First-principles data

formula, symmetry, method, result
MgBe3O4, "I-42m, No. 121", HSE06, volume per atom 8 Å³/atom
CmSBr, Pmmn, r2SCAN+rVV10, heat of formation -2.1 eV per atom
ScS2, "P2/c, No. 13", r2SCAN+rVV10, heat of formation -1.8 eV per atom
GeSi2O2, "P2, No. 3", r²SCAN, volume per atom 17 Å³/atom